Simulation summary

Calculations on Ni7Al intermetallic in I4/mmm, #139 with PET-OMat-S (machine-learned potential) yield an elastic constant C44 of 130.4 GPa, a VRH Poisson's ratio of 0.303, a vL (polycrystal) of 6.183 km/s, a transverse elastic wave velocity in the polycrystal of 3.286 km/s and a Debye temperature (elastic) of 491.8 K.
With r2SCAN, we obtain for a neutral Sc vacancy in ScZrRu2 in Fm-3m (32-atom cell, from the pure elements) an E_form of 5.21 eV.
With r2SCAN, we obtain for a neutral V vacancy in NiV2O6 in C2/c (36-atom cell) a calculated largest gap near EF of 0.625 eV and a calculated HOMO-LUMO gap of 0.625 eV.
With HSE06, we obtain for the (100) face of ordered Cd0.6Hg0.4Te in Imm2, #44 (4.6 Å film) an IP of 5.68 eV.